Calculated properties

According to HSE06-D3(BJ)//r2SCAN+rVV10 with a ωB97M-V cluster correction, the reaction O-H* + Ge(OMe)4 → O-Ge(OMe)3* + MeOH (first ligand exchange) on α-cristobalite SiO2(101) surface with 4.9 single silanol groups/nm² (lateral cell size 1.63 nm²) (remark: not checked against measurements) has an E(pre-reaction complex) − E(surface) − E(gas-phase reactant) of -1.19 eV, a ΔE_rxn (separated reactants → separated products) of -0.84 eV, a relative energy of the adsorbed product state before desorption (separated reactants = 0) of -1.41 eV and an energy of desorption of the volatile reaction product of 0.57 eV.